unmodified (10-10) surface of B4-type (wurtzite) ZnO, top Zn atom (originally bonded to 3 O) carrying 2 hfac (the surface has 2 H on its O atoms), periodic surface cell, 1.34 nm² in area by r2SCAN+rVV10 (remark: a state may be metastable; crowded by its periodic images) -> Bader charge of the Zn atom 1.39 e, sum of the Bader charges of the ligands -1.60 e, outward shift of the Zn atom 0.46 Å, shortest Zn–surface bond length 1.96 Å, no. of Zn-surface bonds left 3
HfZrO4 (P21), interstitial Zn, an ordered alloy by DFT (r2SCAN) -> QTAIM charge of the Zn atom with the defect in the +2 charge state 1.23 e, QTAIM charge of the Zn atom with the defect in the 0 charge state 0.45 e
ZnF2 (110), top Zn atom (originally bonded to 5 F) carrying 2 Cl (the surface has 2 F fewer), periodic surface cell, 1.65 nm² in area by r2SCAN+rVV10 (remark: a state may be metastable) -> Bader charge of the Zn atom 1.42 e, sum of the Bader charges of the ligands -1.17 e, outward shift of the Zn atom 0.10 Å, shortest Zn–surface bond length 2.00 Å, no. of Zn-surface bonds left 4
δ-ZnCl2(100) surface, top Zn atom (originally bonded to 4 Cl) carrying 2 acac (the surface has 2 Cl fewer), periodic surface cell, 1.82 nm² in area by r2SCAN+rVV10 -> Bader charge of the Zn atom 1.37 e, sum of the Bader charges of the ligands -1.35 e, outward shift of the Zn atom 0.60 Å, shortest Zn–surface bond length 2.35 Å, no. of Zn-surface bonds left 2